compound  space group  functional  remark  speed of sound (shear waves, polycrystal) [km/s]  elastic Debye temperature θD [K]
Al6P5As  C2, no. 5  GFN1-xTB (tight binding)  -  3.803  453.9
Y5AgSeS3  Cm  PET-MAD-S 1.6 (machine-learned potential)  -  2.508  294.8
Nb2Ta2VAl  C2/m  PET-MAD-S 1.6 (machine-learned potential)  -  2.722  349.4
MoW3Sb6  Cm, no. 8  PET-MAD-S 1.6 (machine-learned potential)  -  2.334  278.1
MnCo3Al2  P4/mmm, no. 123  DFT (PBEsol)  -  4.050  598.8
YSc3Al2N6  Cm  MACE-MPA-0 (machine-learned potential)  -  4.352  646.0
K4Pt2Te3Se  Cm  PET-OMAD-S (machine-learned potential)  -  1.389  147.9
Fr2ZnCdSbAs  Cm, no. 8  r2SCAN meta-GGA  -  1.582  156.6
CoRuNi2Si2  Pmn2_1, no. 31  MACE-MPA-0 (machine-learned potential)  -  3.215  475.0
K10PdPtAg2O4  I4/mmm, no. 139  SevenNet-0 (machine-learned potential)  -  1.850  197.2
Na3Li3Zn2NiO6  P31m, no. 157  MACE-MPA-0 (machine-learned potential)  -  3.284  485.5
Al6NP3As2  Pm, no. 6  GFN1-xTB (tight binding)  -  3.351  411.6
Hf3Zr3P2As2  Cm, no. 8  PET-OMat-S (machine-learned potential)  doubtful: it relaxed to a cell whose proportions differ from the given one's by over 8%  2.260  278.7
Ti4MoWP4  P4/m, no. 83  r2SCAN meta-GGA  -  3.938  539.1
Be2SnSiSb3As  P1, no. 1  DFT (PBEsol)  -  2.697  306.9
Sc3AsSeS  Imm2, no. 44  HSE06 hybrid DFT  -  3.571  439.5
Ti3FeRu5Si3  Imm2, no. 44  DFT (PBEsol)  -  4.057  574.9
BaSrRu2Ir2O12  C2, no. 5  MACE-MPA-0 (machine-learned potential)  -  2.193  295.8
Mg4SiGeO8  F-43m, no. 216  rigid-ion Morse (force field)  -  4.816  740.6
SrCaZnAs2  Cmc2_1, no. 36  DFT (PBEsol)  -  2.589  295.0
Rb2PbSnGeSe4  Cm, no. 8  PET-OMat-S (machine-learned potential)  -  1.363  141.4
Ir2Rh2Zn2AlIn  P-42m, no. 111  MACE-MPA-0 (machine-learned potential)  -  2.529  344.2
Ti3In2  R-3m, no. 166  DFT (PBEsol)  -  2.362  299.9
Lu3ScC2F4  Cm, no. 8  PET-MAD-S 1.6+D3(BJ) (machine-learned potential)  -  2.963  414.0
Rb4Li4SeSTe2  I4mm  r2SCAN meta-GGA  -  1.898  204.7
NbPdAu7  Imm2, no. 44  PET-OMAD-S (machine-learned potential)  -  1.251  165.5
Na3Cu3P2Se2S6  P1, no. 1  PET-OMat-S+D3(BJ) (machine-learned potential)  -  2.085  256.6
NaMg2AlSeS3  Cm, no. 8  DFT (PBEsol)  -  2.321  272.6
HfZrNi3  Cmc2_1, no. 36  PET-OMat-S (machine-learned potential)  -  2.093  283.7
Y6As2P3Bi  C2, no. 5  PET-OMAD-S (machine-learned potential)  -  2.917  334.6
RbNaPtC6N6  P312, no. 149  DFT (PBEsol)  -  1.669  205.7
Co4NiIn5  P4/mmm  DFT (PBEsol)  -  2.421  330.3